Calculated properties

Within r2SCAN meta-GGA, FeRh2Al8 [Immm] is found to have a 11 component of the elastic stiffness tensor in Voigt notation of 278 GPa, a 12 component of the elastic stiffness tensor in Voigt notation of 71.7 GPa, a 13 component of the elastic stiffness tensor in Voigt notation of 103 GPa, a 22 component of the elastic stiffness tensor in Voigt notation of 190 GPa, a 23 component of the elastic stiffness tensor in Voigt notation of 100 GPa and a 33 component of the elastic stiffness tensor in Voigt notation of 219 GPa. Within r2SCAN meta-GGA, orthorhombic LaYIn2 [Pmmm] is found to have a 11 component of the elastic stiffness tensor in Voigt notation of 75.3 GPa, a 12 component of the elastic stiffness tensor in Voigt notation of 51.6 GPa, a 13 component of the elastic stiffness tensor in Voigt notation of 31.7 GPa, a 22 component of the elastic stiffness tensor in Voigt notation of 81.1 GPa, a 23 component of the elastic stiffness tensor in Voigt notation of 45.1 GPa and a 33 component of the elastic stiffness tensor in Voigt notation of 87.1 GPa. triclinic Cu3Mo2O9 [P-1] was studied in r2SCAN meta-GGA, where its 11 component of the elastic stiffness tensor in Voigt notation equals 106 GPa, its 12 component of the elastic stiffness tensor in Voigt notation equals 44.6 GPa, its 13 component of the elastic stiffness tensor in Voigt notation equals 44.7 GPa, its 22 component of the elastic stiffness tensor in Voigt notation equals 51.9 GPa, its 23 component of the elastic stiffness tensor in Voigt notation equals 32.6 GPa and its 33 component of the elastic stiffness tensor in Voigt notation equals 135 GPa. tetragonal ScMnPt2 [P4/mmm] was studied in r2SCAN meta-GGA, where its 11 component of the elastic stiffness tensor in Voigt notation equals 230 GPa, its 12 component of the elastic stiffness tensor in Voigt notation equals 105 GPa, its 13 component of the elastic stiffness tensor in Voigt notation equals 141 GPa, its 33 component of the elastic stiffness tensor in Voigt notation equals 255 GPa, its 44 component of the elastic stiffness tensor in Voigt notation equals 92.9 GPa and its 66 component of the elastic stiffness tensor in Voigt notation equals 71.6 GPa.